A sheet of Hf3TiSe8 [C2/m] (2 layers) was studied in PBE+D3(BJ), where its cleaving energy equals 0.51 J/m2.
InAlK2Te4 [I-42m, no. 121] was studied in PET-OMAD-S (machine-learned potential), where its incompressibility equals 19 GPa.
InGa2Al2As5 [R3m] was studied in DFT (LDA), where its ΔEf equals -0.34 eV atom⁻¹.
The (11-20) facet of 2H-Ge (6.0 Å film with H-terminated surfaces) was studied in PW91, where its VBM depth below vacuum equals 4.99 eV.
HfSi2N4 [Cc, no. 9] was studied in DFT-PBE, where its average volume per atom equals 10.9 Å³ per atom.
A neutral Be vacancy in BeZn3O4 [I-42m] (32-atom cell, from the pure elements) was studied in SevenNet-0 (machine-learned potential), where its formation energy E_f equals 8.14 eV.
Within DFT-PBEsol, SnCuAu2 [P4mm, no. 99] is found to have an average volume per atom of 17.3 Å³ per atom.
N substituting for O (site 2 of 6) in MgCdZn6O8 [Cm] (1 in 16) was studied in PBE+D3(BJ) (remark: doubtful: it includes the strain energy of another functional's geometry), where its ΔE_sub equals 4.68 eV.
Within DFT-r2SCAN, the (110) facet of chalcopyrite GaAgSe2 (film thickness 6.3 Å) is found to have a surface energy per unit area of 0.36 J/m2.
Bi replacing Se in YSeH [P-6m2, no. 187] (1/8 substitution) was studied in r2SCAN+rVV10, where its total spin moment ms of the cell equals 0.926 μ_B and its largest atomic spin magnetic moment equals 0.303 μ_B.
The (11-20) facet of GaInN2 [R-3m, no. 166] (film thickness 6.3 Å) was studied in DFT-PBEsol, where its surface energy per unit area equals 1.45 J/m2.
Cd3ZnMg2O6 [Cm, no. 8] was studied in DFT (LDA) (remark: doubtful: it includes the strain energy of another functional's geometry), where its mixing enthalpy with respect to Cm MgZn2O3 and Cm MgCd2O3 equals 11.58 meV/atom.
Within revPBE, the (100) surface of Co2ZrSi2 [I4/mmm] (7.4 Å film) is found to have an average DOS within approximately ±0.2 eV of the Fermi level of 1.001 states/eV per atom.
Within GLLB-SC, AlInN2 [P3m1, no. 156] is found to have a computed largest Eg near the Fermi energy of 2.074 eV and a computed energy gap between occupied and unoccupied states of 2.074 eV. When Al0.5In0.5N (alloy, wurtzite, P63mc) is measured, the optical gap is 2.56 eV (film, sputtered on sapphire, degenerate n-type 10^20-10^21 cm-3, Burstein-Moss shifted).
Within RPBE, Pb replacing Al in AlLaSrO4 [I4mm, no. 107] (1/5 substitution) is found to have a total spin moment ms of the cell of 1 μ_B and a largest atomic spin magnetic moment of 0.261 μ_B.
Within DFT-PBEsol, a neutral S-on-Se antisite (site 1 of 2) in Pb8SSe3Te4 [C2/m] (32-atom cell) is found to have a mean outward relaxation of the nearest neighbours around the defect of -0.058 angstrom and a max. displacement of host atoms of 0.062 angstrom.
GaAlP2 [P-4m2, no. 115] was studied in MACE-MPA-0+D3(BJ) (machine-learned potential), where its mixing enthalpy with respect to F-43m AlP and F-43m GaP equals 4.870 meV/atom.
Within DFT-PBE, the (311) facet of Li2O [Fm-3m, no. 225] (film thickness 12.6 Å) is found to have a VBM depth below vacuum of 4.23 eV.
bcc Fe [Im-3m] was studied in DFT-PBEsol, where its incompressibility equals 222 GPa. As measured, Fe (Im-3m) has a bulk modulus of 169.8 GPa (293 K, soft).
Within DFT-r2SCAN, an isolated sheet of Pb3CSe [P3m1, no. 156] (thickness of 2 layers) (remark: doubtful) is found to have an E_vac − EF of 3.60 eV.
N replacing O in TiZrBa2O6 [Fm-3m, no. 225] (8.33% N doping) was studied in mBJ, where its total spin moment ms of the cell equals 1 μ_B and its largest atomic spin magnetic moment equals 0.563 μ_B.
Sb replacing Se in HgMgSeTe [R3m, no. 160] (1/7 substitution) was studied in PW91 (remark: doubtful: it includes the strain energy of another functional's geometry), where its ΔE_sub equals 2.38 eV.
Within DFT (LDA), Cu2OSe [C2, no. 5] is found to have a unit-cell edge length a of 4.446 angstrom, a cell length b of 4.427 angstrom and a c of 5.759 angstrom.
Within DFT-PBE, Sb replacing P (next to 4 Ga) in AlGa3P4 [P-4m2, no. 115] (1/16 substitution) is found to have a ΔE_sub of 1.05 eV.
A (110) film of Hf2Au (about 9 Å thick, with Cu for the outermost Au) was studied in DFT-PBEsol, where its E_vac − EF equals 3.77 eV.
Within PBEsol+D3, the (10-10) facet of wurtzite InAs (film thickness 7.4 Å) is found to have a conduction band minimum below the vacuum level of 3.94 eV. Experimentally, InAs (cubic, F-43m) has an electron affinity of 4.9 eV.
Ge replacing P (8-fold site) in Sr3P4 [Cc, no. 9] (1/16 substitution) was studied in DFT-PBEsol, where its unit-cell edge length a equals 5.803 angstrom, its cell length b equals 17.23 angstrom, its c equals 7.679 angstrom, its average bond length at the dopant site (2 nearest neighbors) equals 2.369 angstrom and its change in cell volume per atom equals 1.219 %.
An isolated sheet of BiSbS2Te was studied in HSE06@PBE, where its VBM depth below vacuum equals 6.30 eV.
Hf replacing Ta in SnTa3 [Pm-3n, no. 223] (16.7% Hf doping) was studied in DFT-PBE (remark: doubtful: the average over energy may be far from the value at the Fermi level itself, and can even change the other way), where its average DOS within approximately ±0.4 eV of the Fermi level equals 1.057 states/eV per atom.
Within DFT-PBE, the (10-10) facet of wurtzite GaN [P63mc, no. 186] (film thickness 5.5 Å) is found to have a VBM depth below vacuum of 5.77 eV. When GaN (P63mc) is measured, the ionisation energy is 7.5 eV (p-type; sum of electron affinity and band gap).
The (11-20) facet of wurtzite SiGe (9.8 Å film with H-terminated surfaces) was studied in DFT-r2SCAN, where its VBM depth below vacuum equals 4.72 eV.
Within DFT-r2SCAN, a sheet of InTaS2Se2 [Pm] (3 layers) (remark: doubtful: the smearing may have much effect on the result) is found to have a conduction band minimum below the vacuum level of 5.73 eV.